Computed values

| formula | symmetry | case | theory | remark | heat of formation [eV atom⁻¹] | expt. |
|---|---|---|---|---|---|---|
| Heusler MnPd<sub>2</sub>Sb | Fm-3m, #225 | - | GGA-PBEsol | - | -0.28 | - |
| rhombohedral Co<sub>5</sub>Pd | R32, #155 | - | SevenNet-0 (machine-learned potential) | - | 0.04 | - |
| monoclinic In<sub>2</sub>SeS | Pm, #6 | - | LDA | doubtful: it includes the strain energy of another functional's geometry | -0.53 | - |
| Ga2SeS | - | sheet | GGA-PBE | - | -0.62 | - |
| rhombohedral V<sub>7</sub>Fe<sub>6</sub> | R-3m, #166 | - | GGA-PBEsol | - | -0.16 | - |
| trigonal Cd<sub>6</sub>S<sub>3</sub>Se<sub>2</sub>Te | P3m1, #156 | - | RPBE | doubtful: it includes the strain energy of another functional's geometry | -0.56 | - |
| CuMgO2 | No. 123 | - | GGA-PBE | - | -1.61 | - |
| tetragonal ZnGa<sub>4</sub> | P4/nbm, #125 | - | AM05 | - | 0.04 | - |
| tetragonal Mg<sub>2</sub>TeS | P-4m2, #115 | - | AM05 | - | -1.05 | - |
| Ta3WO8 | Cmmm | - | optB86b-vdW | doubtful: it includes the strain energy of another functional's geometry | -2.60 | - |
| rhombohedral Cr<sub>3</sub>FeSi<sub>4</sub> | R3, #146 | - | LAK | doubtful: it includes the strain energy of another functional's geometry | 0.02 | - |
| monoclinic ZrPtPd<sub>2</sub>Ge<sub>2</sub> | P2/m, #10 | - | PET-OMAD-S (machine-learned potential) | - | -0.56 | - |
| trigonal LaYAl<sub>2</sub>O<sub>6</sub> | P-3m1, #164 | - | optB88-vdW | - | -3.47 | - |
| monoclinic In<sub>2</sub>Au<sub>2</sub>O<sub>3</sub>S<sub>3</sub> | C2, #5 | - | SevenNet-0 (machine-learned potential) | - | -0.52 | - |
| MnFeNi | I4mm | - | MACE-MPA-0 (machine-learned potential) | - | 0.02 | - |
| cubic IrSi | Pm-3m, #221 | - | GGA-PBE | - | -0.19 | IrSi (Pnma): formation enthalpy -128 kJ/mol (298 K) |
| tetragonal Pb<sub>2</sub>InTaO<sub>6</sub> | P4/mmm, #123 | - | LDA | - | -2.12 | - |
| cubic InGa | Pm-3m, #221 | - | SevenNet-0 (machine-learned potential) | - | 0.06 | - |
| W5Ta | Cmmm | - | MACE-MPA-0 (machine-learned potential) | - | -0.04 | - |
| TiSnS2Se2 | P3m1 | - | PET-OMat-S+D3(BJ) (machine-learned potential) | - | -0.82 | - |
| orthorhombic GeC<sub>2</sub>O<sub>6</sub> | C222, #21 | - | r²SCAN | - | -1.00 | - |
| orthorhombic Pb<sub>4</sub>SSe<sub>3</sub> | Imm2, #44 | - | revPBE | doubtful: it includes the strain energy of another functional's geometry | -0.43 | - |
| ZrTiN2 | P-6m2 | - | LAK | doubtful: it includes the strain energy of another functional's geometry | -1.41 | - |
| rhombohedral Pt<sub>6</sub>HgSn | R-3m, #166 | - | GGA-PBEsol | - | -0.09 | - |